crystal & space group & system & theory & computed VBM–CBM gap [eV] \\
\hline
ZrNi2Si2 & I4/mmm & +2.25% shear strain between [100] and [001] & HSE06 & 0.00 \\